Calculated properties

According to LDA, Bi2Pb2STe4 (No. 160) has a hole effective mass (harmonic mean over directions) of 1.554 m_e.
According to r²SCAN, GePbS4 (No. 82) (remark: doubtful) has a hole effective mass (harmonic mean over directions) of 0.621 m_e.
At the HLE17 level, Ca2ThS4 (Cmmm) (remark: doubtful) shows a hole effective mass (harmonic mean over directions) of 1.954 m_e.
According to OFR2, HgMg3S2Te2 (No. 156) has a hole effective mass (harmonic mean over directions) of 0.288 m_e.